Task: estimate the PBEsol result for a sheet of W2S3Se (+3% biaxial strain in its plane).
Answer: mean distance to the nearest neighbour 2.437 Å, height between the outermost atoms 3.223 Å, shortest distance from W to its first shell of neighbours 2.411 Å and longest distance from W to its first shell of neighbours 2.543 Å

Q: What does PBEsol give for Ca2OsH6 in Fm-3m (on the lattice of Sr2OsH6)?
A: The mean distance to the nearest neighbour is 1.940 Å and the mean distance from the Ca site to its 12 nearest neighbours is 2.675 Å.

Task: estimate the PBE+D3(BJ) result for AgO4I in I-42m, No. 121 (ε_biax = +2.4% in the (001) plane, all other strains zero) (remark: doubtful).
Answer: mean distance to the nearest neighbour 1.951 Å, shortest distance from O to its first shell of neighbours 1.843 Å and longest distance from O to its first shell of neighbours 1.843 Å

Task: estimate the PBE result for WMoN2 in P-3m1 (-1.5% biaxial strain in the (0001) plane, other dimensions held).
Answer: mean distance to the nearest neighbour 2.168 Å, shortest distance from N to its first shell of neighbours 2.166 Å and longest distance from N to its first shell of neighbours 2.173 Å

Task: estimate the rev-vdW-DF2 result for SnZnS2 in Pm, No. 6 (ε_biax = -4.5% in the (010) plane, all other strains zero).
Answer: mean distance to the nearest neighbour 2.364 Å, shortest distance from S to its first shell of neighbours 2.277 Å and longest distance from S to its first shell of neighbours 2.289 Å

Q: What does PBE give for NbMo2CN2 in P3m1, No. 156 (+3% shear deformation between [0001] and [11-20])?
A: The mean distance to the nearest neighbour is 2.160 Å, the shortest distance from Mo to its first shell of neighbours is 2.140 Å and the longest distance from Mo to its first shell of neighbours is 2.247 Å.

Q: What does rVV10 give for SnSe in Cmcm (-1.5% uniaxial strain along [100], other dimensions held)?
A: The mean distance to the nearest neighbour is 2.773 Å, the shortest distance from Se to its first shell of neighbours is 2.773 Å and the longest distance from Se to its first shell of neighbours is 3.049 Å.

Task: estimate the PBEsol result for titanium monosilicide (TiSi) in Cmmm, No. 65 (ε_biax = +1.6% in the (010) plane, all other strains zero).
Answer: mean distance to the nearest neighbour 2.665 Å, shortest distance from Si to its first shell of neighbours 2.665 Å and longest distance from Si to its first shell of neighbours 2.813 Å

Task: estimate the PBEsol result for ZrTiVN3 in P3m1 (on the lattice of ZrTiNbN3).
Answer: mean distance to the nearest neighbour 2.167 Å and mean distance from the V site to its 6 nearest neighbours 2.141 Å

Q: What does PBEsol give for MgSnO2 in P-6m2, No. 187 (in the unit cell of MgZnO2)?
A: The mean distance to the nearest neighbour is 2.006 Å and the mean distance from the Sn site to its 5 nearest neighbours is 2.060 Å.

Task: estimate the PBEsol result for ZrHfO4 in Pnc2, No. 30 (in the unit cell of ZrTiO4).
Answer: mean distance to the nearest neighbour 2.004 Å and mean distance from the Hf site to its 4 nearest neighbours 2.007 Å

Q: What does PBEsol give for GePbCSn in P3m1, No. 156 (ε_biax = +3% in the (0001) plane, all other strains zero)?
A: The mean distance to the nearest neighbour is 2.371 Å, the shortest distance from Ge to its first shell of neighbours is 2.609 Å and the longest distance from Ge to its first shell of neighbours is 2.771 Å.

Task: estimate the PBE+D3(BJ) result for t-tellurium (at p = 1 GPa) (remark: doubtful).
Answer: mean distance to the nearest neighbour 2.933 Å

Task: estimate the r2SCAN result for InGa3Al2N6 in Cm, No. 8 (uniaxial ε_[010] = +2%, ε⊥ = 0).
Answer: mean distance to the nearest neighbour 1.944 Å, shortest distance from In to its first shell of neighbours 2.094 Å and longest distance from In to its first shell of neighbours 2.141 Å

Q: What does PBEsol give for MgZn5O6 in P3m1, No. 156 (ε_biax = +2% in the (0001) plane, all other strains zero)?
A: The mean distance to the nearest neighbour is 2.001 Å, the shortest distance from O to its first shell of neighbours is 1.992 Å and the longest distance from O to its first shell of neighbours is 2.010 Å.

Task: estimate the PBE result for SnSi5C6 in Cm, No. 8 (uniaxial ε_[001] = +1.5%, ε⊥ = 0).
Answer: mean distance to the nearest neighbour 1.916 Å, shortest distance from C to its first shell of neighbours 1.843 Å and longest distance from C to its first shell of neighbours 2.166 Å

Q: What does r2SCAN give for NiPtGeSi in Pmn2_1, No. 31 (in the unit cell of IrPtGeSi)?
A: The mean distance to the nearest neighbour is 2.412 Å and the mean distance from the Ni site to its 10 nearest neighbours is 2.681 Å.

Q: What does PBE give for ZnFeO2 in Pmmm, No. 47 (in the unit cell of CdFeO2)?
A: The mean distance to the nearest neighbour is 2.294 Å and the mean distance from the Zn site to its 6 nearest neighbours is 2.295 Å.

Q: What does PBEsol give for ZrO2 in P42/nmc (-1.5% biaxial strain in the (001) plane, other dimensions held)?
A: The mean distance to the nearest neighbour is 2.065 Å, the shortest distance from O to its first shell of neighbours is 2.065 Å and the longest distance from O to its first shell of neighbours is 2.065 Å.

Task: estimate the PBEsol result for a sheet of VWS2Se2 (εyy = +4%, other strain components zero, y in-plane and ⊥ shortest lattice vector).
Answer: mean distance to the nearest neighbour 2.407 Å, height between the outermost atoms 3.094 Å, shortest distance from W to its first shell of neighbours 2.393 Å and longest distance from W to its first shell of neighbours 2.543 Å

Task: estimate the PBEsol result for VSn2 in Fddd (+1.6% uniaxial strain along [010], other dimensions held).
Answer: mean distance to the nearest neighbour 2.778 Å, shortest distance from Sn to its first shell of neighbours 2.766 Å and longest distance from Sn to its first shell of neighbours 3.539 Å

Q: What does PBE give for WSiC2 in P3m1, No. 156 (ε_biax = +2.4% in the (10-10) plane, all other strains zero)?
A: The mean distance to the nearest neighbour is 1.976 Å, the shortest distance from W to its first shell of neighbours is 2.061 Å and the longest distance from W to its first shell of neighbours is 2.167 Å.

Task: estimate the PBEsol result for hafnium titanate (HfTiO4) in I4_1/a, No. 88 (in the unit cell of HfZrO4).
Answer: mean distance to the nearest neighbour 1.917 Å and mean distance from the Ti site to its 4 nearest neighbours 1.864 Å

Task: estimate the rev-vdW-DF2 result for W2Se3Te in P3m1, No. 156 (ε_biax = +3% in the (0001) plane, all other strains zero).
Answer: mean distance to the nearest neighbour 2.603 Å, shortest distance from Te to its first shell of neighbours 2.733 Å and longest distance from Te to its first shell of neighbours 2.733 Å